First-principles data

Ti$_{2}$SSe$_{3}$ [P$\bar{1}$] / r2SCAN (remark: doubtful: it includes the strain energy of another functional's geometry) / E$_{f}$: -1.35 eV/atom
AuInSn [P6$_{3}$mc] / LDA / E$_{f}$: -0.10 eV/atom
Mg4RhCu3 [P4/mmm] / PBEsol / E$_{f}$: -0.16 eV/atom
K4Br3Cl [Imm2] / MS0 / E$_{f}$: -1.94 eV/atom
RbO3Br [R3m] / LAK / E$_{f}$: -0.82 eV/atom [experimental value: formation enthalpy = -367.3 kJ/mol]
Ba2SrLa3Ca6 [I4mm] / SOGGA / E$_{f}$: 0.10 eV/atom
Na4H2O2BrCl [Pm] / r²SCAN+D4 / E$_{f}$: -1.69 eV/atom
Cd$_{2}$Hg$_{2}$SSe$_{3}$ [Pm] / HSE06 / E$_{f}$: -0.51 eV/atom
Hf$_{4}$CB$_{3}$ [Pm$\bar{3}$m] / LDA / E$_{f}$: -0.55 eV/atom
La2AlGaO6 [R-3] / r²SCAN-L / E$_{f}$: -3.21 eV/atom
WCu$_{2}$Ni [I4/mmm] / SevenNet-0 (machine-learned potential) / E$_{f}$: 0.18 eV/atom
AuCu$_{2}$ [C2/m] / HSE06 / E$_{f}$: -0.05 eV/atom